Compound, Space group, Case, Functional, Energy ħω of the lower of the two Br modes transverse to the diffusion path (frozen lattice) [meV], "ħω of Br (stiffer of two modes perpendicular to the path, fixed host) [meV]"
Ta2N, P-31m, "Br migration by the interstitial mechanism, at the highest saddle for diffusion in three dimensions, Br next to 5 Ta and 3 N, host Ta displaced off the lattice sites", r²SCAN, 38, 45